According to r²SCAN, an O atom (bonded to 2 Ga and 1 Zn at 1.80 to 1.97 Å) in InGaZnO4 quenched into the amorphous state at 270 K ps⁻¹ (no defects, quench #3) (remark: such values missed their lab check; a learned potential made the glass) has an electric quadrupole coupling constant C_Q of the O-17 nucleus of 5.12 MHz and an asymmetry parameter of the nuclear quadrupole interaction of 0.34.